1. ScAgCuIn (space group F-43m), (001) biaxial strain, ε = -2%: r2SCAN lowest zone-center optical phonon frequency (negative if imaginary) 104.4 cm^-1
2. In5GaP4Sb2 (space group C222): MS2 computed band-gap energy 0.29 eV
3. CaMgSe2 (space group P4/mmm), -1.5% biaxial strain in the (100) plane: PBEsol E_strained − E_unstrained 4.459 meV/atom, average in-plane stress (tensile positive) -1.874 GPa
4. Ac2SeSBr2 (space group P-4m2), +1.5% (001) biaxial strain, out-of-plane dimension fixed: r2SCAN+D3(BJ) lowest zone-center optical phonon frequency (negative if imaginary) 54.16 cm^-1, relative permittivity ε_r (electronic contribution, averaged over directions) 4.564, mean long-wavelength refractive index 2.136, Δn (n_e − n_o) -0.108
5. ScInAl2O6 (space group P-3m1): MACE-MPA-0 (machine-learned potential) lowest zone-center optical phonon frequency (negative if imaginary) 109.9 cm^-1
6. L10 AuCu: PET-OMAD-S (machine-learned potential) (remark: without LO-TO splitting) ω_max(Γ) 198 cm^-1
7. NaO2Cl (space group C2/c): PBEsol static ε_r 4.8
8. CdSn2ZnTe4 (space group C2/m): PET-MAD-S 1.6 (machine-learned potential) (remark: without LO-TO splitting) ω_max(Γ) 134 cm^-1
9. TiMoS2Te2 (space group P-6m2): rVV10 (remark: without LO-TO splitting) ω_max(Γ) 344 cm^-1
10. ordered Cd0.5Hg0.5S0.5Te0.5 (space group R3m), (10-10) biaxial strain, ε = -3.6%: Stillinger-Weber (force field) volume 27.9 Å³ per atom
11. CuAlSe2 (space group R3m): rVV10 (remark: doubtful) phonon thermal conductivity perpendicular to the c-axis at 300 K 4.351 W/(m K), lattice thermal conductivity parallel to c (300 K) 1.899 W/(m K)
12. HfTiBS (space group P63mc): r2SCAN intrinsic resistivity at 300 K 26.2 uOhm cm
13. Mg4PtAu3Sb4 (space group P-43m): PBEsol formation energy -0.54 eV/atom
14. ZrRuSn (space group P-62m): PET-OMat-S (machine-learned potential) formation energy -0.53 eV/atom
15. HfGaAl2 (space group I4/mmm): HSE06 second-order elastic constant C13 45.11 GPa, second-order elastic constant C33 225.4 GPa, second-order elastic constant C44 92.55 GPa, VRH Poisson's ratio 0.188, longitudinal wave speed c_L in a polycrystal 5.629 km s⁻¹, transverse sound velocity v_t of the polycrystalline aggregate 3.490 km s⁻¹
16. Au3Ag2In (space group P-6m2): PET-OMAD-S (machine-learned potential) bulk modulus B 117 GPa